Relaxed structures from a DFT study of a Ge vacancy near the interface of pseudomorphic Ge on Si(001)

They can include metastable forms and reference structures, such as a clean host or a free molecule. Learned potentials proposed many of the starting structures, and made any amorphous part.

A periodic cell (Ge239Si240, charge -1, net moment 1 μB), relaxed in HSE06:
479
Lattice="12.174 12.174 0 -12.174 12.174 0 0 0 33.8162" pbc="T T T"
Ge -0.609 1.826 0.702
Ge 3.042 3.043 0.702
Ge -1.827 5.479 0.701
Ge 1.825 6.696 0.702
Ge -6.697 7.914 0.702
Ge 5.478 7.914 0.702
Ge -3.045 9.131 0.702
Ge 9.13 9.13 0.701
Ge 0.609 10.348 0.701
Ge -7.915 11.565 0.702
Ge 4.261 11.566 0.702
Ge -4.262 12.783 0.701
Ge 7.912 12.784 0.702
Ge -0.609 14.001 0.701
Ge 3.044 15.219 0.702
Ge -5.48 16.436 0.701
Ge 6.695 16.436 0.702
Ge -1.826 17.652 0.702
Ge 1.826 18.87 0.702
Ge 0.608 22.521 0.702
Ge 0 -0.001 2.168
Ge -1.219 3.653 2.167
Ge 2.433 4.87 2.168
Ge -6.088 6.088 2.168
Ge 6.087 6.088 2.168
Ge -2.436 7.305 2.168
Ge 1.216 8.522 2.168
Ge -7.307 9.739 2.169
Ge 4.869 9.74 2.168
Ge -3.654 10.957 2.168
Ge 8.521 10.957 2.167
Ge 0 12.174 2.167
Ge -8.524 13.39 2.168
Ge 3.653 13.393 2.168
Ge -4.871 14.609 2.166
Ge 7.303 14.61 2.168
Ge -1.217 15.826 2.168
Ge 2.436 17.044 2.169
Ge -2.435 19.479 2.168
Ge 1.217 20.695 2.168
Ge -3.045 3.045 3.628
Ge 0.607 4.26 3.629
Ge 4.26 5.479 3.629
Ge -4.262 6.696 3.63
Ge -0.611 7.912 3.629
Ge 3.043 9.131 3.629
Ge -5.481 10.348 3.629
Ge 6.696 10.35 3.629
Ge -1.826 11.565 3.627
Ge 10.348 11.564 3.628
Ge -10.348 12.78 3.631
Ge 1.825 12.785 3.628
Ge -6.697 13.999 3.628
Ge 5.477 14.003 3.631
Ge -3.045 15.218 3.627
Ge 0.61 16.435 3.629
Ge 4.261 17.654 3.631
Ge -4.26 18.871 3.629
Ge -0.609 20.087 3.63
Ge 3.042 21.303 3.631
Ge 1.216 2.433 5.091
Ge -3.655 4.87 5.093
Ge -0.003 6.085 5.092
Ge 3.651 7.305 5.091
Ge -4.873 8.523 5.092
Ge 7.306 8.524 5.092
Ge -1.22 9.74 5.09
Ge -9.74 10.954 5.095
Ge 2.433 10.959 5.09
Ge -6.088 12.173 5.093
Ge 6.087 12.176 5.091
Ge -2.436 13.392 5.088
Ge 9.738 13.392 5.088
Ge 1.217 14.61 5.093
Ge -7.305 15.824 5.09
Ge 4.869 15.83 5.095
Ge -3.651 17.044 5.09
Ge 0.002 18.261 5.092
Ge 3.651 19.479 5.097
Ge -1.216 21.914 5.093
Ge -0.611 1.823 6.554
Ge 3.043 3.042 6.552
Ge -1.829 5.475 6.557
Ge 1.823 6.695 6.552
Ge -6.696 7.912 6.561
Ge 5.48 7.915 6.552
Ge -3.047 9.132 6.553
Ge 9.132 9.134 6.557
Ge 0.607 10.35 6.551
Ge -7.913 11.56 6.557
Ge 4.26 11.568 6.552
Ge -4.258 12.78 6.553
Ge 7.914 12.787 6.554
Ge -0.613 14.003 6.553
Ge 3.042 15.223 6.557
Ge -5.478 16.433 6.551
Ge 6.695 16.436 6.561
Ge -1.824 17.652 6.553
Ge 1.825 18.871 6.561
Ge 0.607 22.522 6.561
Ge -0.002 0.001 8.023
Ge -1.223 3.645 8.018
Ge 2.433 4.867 8.013
Ge -6.088 6.087 8.026
Ge 6.086 6.085 8.012
Ge -2.44 7.305 8.014
Ge 1.217 8.524 8.012
Ge -7.301 9.738 8.027
Ge 4.87 9.742 8.013
Ge -3.651 10.956 8.02
Ge 8.526 10.964 8.018
Ge -0.006 12.177 8.013
Ge -8.525 13.387 8.014
Ge 3.654 13.396 8.014
Ge -4.865 14.607 8.013
Ge 7.304 14.609 8.023
Ge -1.22 15.827 8.02
Ge 2.43 17.046 8.027
Ge -2.431 19.478 8.014
Ge 1.217 20.697 8.026
Ge 0.604 4.256 9.473
Ge 4.258 5.482 9.473
Ge -4.259 6.695 9.488
Ge -0.613 7.917 9.472
Ge -9.13 9.132 9.491
Ge 3.045 9.127 9.473
Ge -5.471 10.344 9.49
Ge 6.699 10.353 9.473
Ge -1.824 11.564 9.486
Ge 10.347 11.572 9.492
Ge -10.35 12.789 9.485
Ge 1.822 12.792 9.468
Ge -6.693 13.991 9.468
Ge 5.479 13.995 9.485
Ge -3.047 15.22 9.486
Ge 9.129 15.212 9.492
Ge 0.6 16.44 9.49
Ge 4.258 17.651 9.491
Ge -4.258 18.867 9.472
Ge -0.612 20.088 9.488
Ge 1.219 2.443 10.949
Ge -0.003 6.088 10.923
Ge 3.652 7.305 10.94
Ge 7.305 8.522 10.923
Ge -1.205 9.738 10.947
Ge -9.741 10.962 10.95
Ge 2.434 10.967 10.92
Ge -6.086 12.175 10.945
Ge 6.084 12.166 10.949
Ge -2.436 13.392 10.947
Ge 1.215 14.609 10.945
Ge -7.305 15.816 10.92
Ge 4.87 15.821 10.949
Ge -3.667 17.045 10.947
Ge -3.647 4.869 10.951
Ge -4.855 8.52 10.959
Ge 9.738 13.392 10.968
Ge -0.016 18.263 10.959
Ge 3.651 19.479 10.956
Ge -1.224 21.914 10.951
Ge -0.602 1.841 12.425
Ge 3.052 3.065 12.399
Ge -1.814 5.484 12.406
Ge 1.811 6.692 12.388
Ge -6.69 7.917 12.415
Ge 5.492 7.918 12.388
Ge -3.021 9.129 12.423
Ge 9.117 9.126 12.406
Ge 0.635 10.34 12.399
Ge 4.251 11.544 12.399
Ge -7.915 11.578 12.411
Ge -4.265 12.79 12.412
Ge 7.905 12.768 12.424
Ge -0.606 13.994 12.412
Ge 3.044 15.206 12.411
Ge -5.506 16.443 12.399
Ge 6.699 16.433 12.411
Ge -1.851 17.655 12.423
Ge 1.819 18.867 12.415
Ge 0.603 22.525 12.411
Ge -1.177 3.684 13.891
Ge 2.52 4.914 13.866
Ge -6.066 6.091 13.875
Ge 5.988 6.069 13.866
Ge -2.38 7.308 13.889
Ge 1.315 8.541 13.866
Ge -7.312 9.748 13.871
Ge 4.783 9.695 13.866
Ge 8.48 10.925 13.891
Ge -3.647 10.963 13.871
Ge 0.017 12.16 13.864
Ge 12.159 12.172 13.878
Ge -8.53 13.412 13.866
Ge 3.659 13.371 13.866
Ge -4.888 14.624 13.864
Ge 7.317 14.612 13.878
Ge -1.224 15.82 13.871
Ge 2.441 17.036 13.871
Ge -2.491 19.475 13.889
Ge 1.195 20.692 13.875
Ge -3.017 3.061 15.327
Ge 0.686 4.313 15.323
Ge -4.23 6.718 15.328
Ge -0.513 7.923 15.322
Ge 6.617 10.297 15.323
Ge -5.492 10.39 15.328
Ge 10.32 11.549 15.328
Ge -1.812 11.56 15.33
Ge 1.869 12.673 15.334
Ge -10.359 12.797 15.329
Ge 5.488 13.986 15.329
Ge -6.74 14.11 15.334
Ge -3.059 15.224 15.33
Ge 0.621 16.393 15.328
Ge 4.274 17.651 15.326
Ge -4.358 18.861 15.322
Ge -0.642 20.065 15.328
Ge 3.029 21.306 15.326
Ge 4.115 5.909 15.438
Ge 3.188 8.7 15.438
Ge 2.503 10.762 16.738
Ge -7.374 16.022 16.738
Ge 1.23 2.464 16.792
Ge -3.528 4.92 16.794
Ge 0.341 6.203 16.819
Ge 6.961 8.407 16.819
Ge -4.864 8.551 16.785
Ge -1.182 9.731 16.789
Ge -9.792 10.95 16.788
Ge 6.072 12.145 16.791
Ge -6.128 12.237 16.778
Ge -2.436 13.392 16.785
Ge 9.738 13.392 16.79
Ge 1.257 14.546 16.778
Ge 4.921 15.833 16.787
Ge -3.689 17.052 16.789
Ge -0.007 18.233 16.786
Ge 3.651 19.479 16.787
Ge -1.343 21.863 16.794
Si -0.6 1.835 18.183
Si 3.063 3.086 18.19
Si -1.626 5.548 18.166
Si 2.355 6.873 18.214
Si 4.948 7.737 18.214
Si -6.69 7.921 18.185
Si -3.023 9.139 18.184
Si 8.929 9.062 18.166
Si 0.657 10.33 18.19
Si 4.24 11.523 18.19
Si -7.945 11.573 18.184
Si -4.277 12.792 18.185
Si 7.903 12.774 18.183
Si -0.595 13.991 18.186
Si 3.074 15.211 18.184
Si -5.528 16.454 18.19
Si 6.774 16.46 18.18
Si -1.848 17.644 18.184
Si 1.819 18.863 18.185
Si 0.529 22.498 18.18
Si -1.181 3.677 19.529
Si -6.066 6.093 19.532
Si -2.388 7.312 19.529
Si -7.311 9.747 19.533
Si 8.484 10.932 19.529
Si -3.651 10.963 19.533
Si 0.019 12.162 19.531
Si 12.157 12.171 19.533
Si -8.528 13.411 19.531
Si 3.657 13.373 19.531
Si -4.89 14.622 19.531
Si 7.32 14.613 19.533
Si -1.22 15.821 19.533
Si 2.44 17.036 19.533
Si -2.483 19.471 19.529
Si 1.195 20.691 19.532
Si 2.49 4.917 19.555
Si 6.011 6.089 19.555
Si 1.292 8.521 19.555
Si 4.812 9.693 19.554
Si -3.023 3.057 20.88
Si 0.637 4.291 20.887
Si -4.23 6.696 20.881
Si -0.566 7.911 20.887
Si -5.477 10.347 20.891
Si 6.665 10.319 20.887
Si -1.817 11.566 20.888
Si 10.326 11.552 20.88
Si -10.355 12.786 20.885
Si 1.829 12.79 20.903
Si -6.7 13.994 20.903
Si 5.484 13.997 20.885
Si -3.054 15.217 20.888
Si 0.606 16.437 20.891
Si 4.272 17.651 20.885
Si -4.306 18.873 20.887
Si -0.641 20.088 20.881
Si 3.031 21.307 20.885
Si 4.273 5.436 20.977
Si 3.03 9.174 20.977
Si 1.225 2.446 22.241
Si -3.644 4.87 22.248
Si -4.857 8.519 22.241
Si -1.198 9.74 22.242
Si -9.742 10.961 22.245
Si 6.077 12.164 22.241
Si -2.436 13.392 22.246
Si 9.738 13.392 22.235
Si 4.871 15.823 22.245
Si -3.673 17.044 22.242
Si -0.014 18.265 22.241
Si 3.651 19.479 22.24
Si -1.227 21.913 22.248
Si 0.008 6.091 22.262
Si 3.651 7.305 22.279
Si 7.295 8.519 22.262
Si 2.425 10.993 22.306
Si -6.085 12.168 22.254
Si 1.214 14.615 22.254
Si -7.296 15.79 22.306
Si -0.607 1.829 23.594
Si -1.822 5.479 23.611
Si 1.826 6.696 23.63
Si -6.691 7.911 23.597
Si 5.477 7.913 23.63
Si -3.031 9.129 23.6
Si 9.125 9.131 23.611
Si 0.598 10.36 23.634
Si -7.915 11.561 23.608
Si 4.267 11.583 23.633
Si -4.257 12.779 23.61
Si 7.91 12.781 23.594
Si -0.614 14.004 23.61
Si -9.138 15.2 23.633
Si 3.044 15.222 23.608
Si -5.469 16.423 23.634
Si 6.698 16.434 23.602
Si -1.84 17.654 23.6
Si 1.82 18.873 23.597
Si 0.605 22.523 23.602
Si 0 0.003 24.959
Si -1.217 3.648 24.963
Si 2.433 4.864 24.979
Si -6.087 6.086 24.96
Si -2.433 7.305 24.966
Si 1.214 8.526 24.98
Si -7.302 9.734 24.961
Si 4.87 9.745 24.979
Si -3.646 10.952 24.964
Si 8.52 10.961 24.963
Si -0.011 12.185 24.982
Si -8.526 13.377 24.981
Si 3.655 13.407 24.981
Si -4.86 14.599 24.982
Si 7.303 14.606 24.959
Si -1.225 15.831 24.964
Si 2.431 17.05 24.961
Si -6.085 18.257 24.98
Si -2.438 19.478 24.966
Si 1.216 20.697 24.96
Si 0.605 4.256 26.33
Si 4.26 5.475 26.333
Si -4.262 6.696 26.321
Si -0.612 7.914 26.332
Si -9.13 9.128 26.32
Si 3.043 9.135 26.333
Si -5.476 10.345 26.32
Si 6.698 10.353 26.33
Si -1.832 11.568 26.335
Si 10.348 11.569 26.32
Si -10.353 12.774 26.331
Si 1.824 12.788 26.33
Si -6.695 13.995 26.33
Si 5.482 14.009 26.331
Si -3.039 15.215 26.335
Si 9.129 15.215 26.32
Si 0.605 16.438 26.32
Si 4.259 17.655 26.32
Si -4.259 18.87 26.332
Si -0.609 20.087 26.321
Si 1.215 2.431 27.686
Si -3.653 4.869 27.678
Si -0.003 6.085 27.686
Si 3.651 7.305 27.687
Si -4.87 8.521 27.681
Si 7.306 8.525 27.686
Si -1.22 9.74 27.688
Si -9.741 10.95 27.685
Si 2.433 10.961 27.688
Si -6.086 12.169 27.684
Si 6.088 12.179 27.686
Si -2.435 13.392 27.695
Si 9.738 13.392 27.681
Si 1.215 14.615 27.684
Si -7.304 15.822 27.688
Si 4.87 15.834 27.685
Si -3.651 17.043 27.688
Si -0.001 18.263 27.681
Si 3.651 19.479 27.681
Si -1.218 21.915 27.678
Si -0.611 1.825 29.043
Si 3.042 3.041 29.043
Si -1.829 5.477 29.041
Si 1.824 6.695 29.043
Si -6.697 7.914 29.04
Si 5.479 7.915 29.043
Si -3.046 9.13 29.043
Si 9.132 9.132 29.041
Si 0.608 10.349 29.045
Si -7.914 11.562 29.041
Si 4.261 11.569 29.043
Si -4.264 12.783 29.047
Si 7.914 12.785 29.043
Si -0.607 14.001 29.047
Si 3.043 15.221 29.041
Si -5.479 16.434 29.045
Si 6.697 16.439 29.042
Si -1.825 17.653 29.043
Si 1.826 18.87 29.04
Si 0.606 22.518 29.041
Si -1.219 3.652 30.4
Si 2.434 4.869 30.4
Si -6.087 6.09 30.4
Si 6.086 6.088 30.401
Si -2.437 7.304 30.4
Si 1.217 8.522 30.401
Si -7.305 9.738 30.4
Si 4.869 9.741 30.4
Si -3.654 10.956 30.402
Si 8.522 10.958 30.4
Si 0.001 12.175 30.403
Si 12.173 12.172 30.399
Si -8.523 13.389 30.4
Si 3.652 13.395 30.4
Si -4.872 14.609 30.403
Si 7.304 14.611 30.399
Si -1.217 15.827 30.402
Si 2.434 17.045 30.4
Si -2.434 19.48 30.4
Si 1.216 20.694 30.4
Si -3.045 3.044 31.76
Si 0.607 4.261 31.759
Si 4.26 5.479 31.759
Si -4.262 6.697 31.76
Si -0.61 7.913 31.758
Si -9.132 9.13 31.758
Si 3.043 9.131 31.759
Si -5.48 10.348 31.76
Si 6.696 10.349 31.759
Si -1.827 11.566 31.76
Si 10.347 11.565 31.76
Si -10.349 12.781 31.758
Si 1.827 12.784 31.761
Si -6.698 14 31.76
Si 5.478 14.002 31.758
Si -3.044 15.218 31.76
Si 0.609 16.436 31.76
Si 4.261 17.654 31.758
Si -4.261 18.87 31.758
Si -0.609 20.086 31.76
Si 1.216 2.434 33.111
Si -3.653 4.871 33.112
Si -0.001 6.087 33.112
Si 3.652 7.305 33.112
Si -4.871 8.523 33.113
Si 7.304 8.522 33.112
Si -1.218 9.739 33.112
Si -9.741 10.956 33.111
Si 2.435 10.957 33.113
Si -6.089 12.174 33.113
Si 6.087 12.175 33.111
Si -2.435 13.392 33.113
Si 9.738 13.392 33.112
Si 1.218 14.61 33.113
Si -7.306 15.827 33.113
Si 4.87 15.828 33.111
Si -3.653 17.044 33.112
Si 0 18.261 33.113
Si 3.651 19.479 33.112
Si -1.218 21.913 33.112
